Indium replacing zinc (In_Zn) in monoclinic Zn2Al3 (C2/m) (1 out of 14) was studied in PBEsol, where its lattice parameter along the a axis equals 4.910 Å, its length of lattice vector b equals 14.17 Å, its cell parameter along the c axis equals 2.812 Å, its doped-site bond distance d_avg, averaged over the 12 nearest neighbours equals 2.905 Å and its per-atom volume change ΔV/V_0 equals 2.028 %.
Copper replacing nickel (Cu_Ni) (next to 4 B, 3 Co and 8 Ni) in orthorhombic CoNi3B2 (Fmm2) (with 8.33% copper) was studied in PBEsol, where its lattice parameter along the a axis equals 4.202 Å, its length of lattice vector b equals 6.952 Å, its cell parameter along the c axis equals 6.969 Å, its doped-site bond distance d_avg, averaged over the 15 nearest neighbours equals 2.454 Å and its per-atom volume change ΔV/V_0 equals 0.462 %.
Within PBEsol, a neutral Cd vacancy in CdZnSSe (R3m) (28-atom cell) is found to have an average outward relaxation of the first-neighbor shell around the defect of -0.195 Å and a maximum host-atom displacement of 0.224 Å.
Within SevenNet-0+D3(BJ) (machine-learned potential), orthorhombic KRbNiO2 (Cmcm) is found to have a speed of sound (shear waves, polycrystal) of 2.008 km s⁻¹ and a Debye characteristic temperature from elastic data of 241.5 K.
A (110)-oriented surface of CsCl-type BeCo (film 11.0 angstroms in thickness) was studied in PBEsol, where its electronic density of states near the Fermi level (within about 0.2 eV) equals 1.046 states/eV per atom, its spin polarisation near the Fermi level equals -53.90 % and its largest atomic spin magnetic moment equals 0.950 μ_B.
Within LAK, a 2D sheet of rhombohedral Hf2ZrS6 (R-3) (1 ML) is found to have a VBM depth below vacuum of 6.83 eV.
Experimentally, SiO2 (phase not stated) has an electron affinity of 0.9 eV. Within HSE06@PBE, a (0001)-oriented surface of quartz (SiO2) (P3221) (film 9.2 angstroms in thickness) is found to have an electron affinity (EA) of 4.27 eV.
As measured, bulk Al2Cu (Al2Cu type, I4/mcm) has a band gap of 0 eV (a metal, no gap). A (001)-oriented surface of orthorhombic Al2Cu (Immm) (film 8.3 angstroms in thickness) was studied in PBE, where its theoretical band-gap energy equals 0.00 eV.
Within PBE, a neutral zirconium vacancy (V_Zr) in tetragonal ordered Zr0.5Ti0.5O2 (I-4m2) (vs. pure elements, 30 atoms/cell) is found to have an E_form of 15.81 eV.
Within PBEsol, niobium replacing titanium (Nb_Ti) in monoclinic ordered Hf0.5Ti0.5C (C2/m) (with 12.5% niobium) is found to have an electronic density of states near the Fermi level (within about 0.4 eV) of 0.172 states/eV per atom.
Within PET-MAD-S 1.6 (machine-learned potential), rhombohedral Pd4Sb4Te3Se (R3) is found to have a formation energy of -0.38 eV per atom.
As measured, BN (cubic, F-43m) has an electron affinity of -0.3 eV. Within HSE06@PBE, a 2D sheet of hexagonal BN (P-6m2) (3-layer slab) is found to have an electron affinity (EA) of 0.87 eV.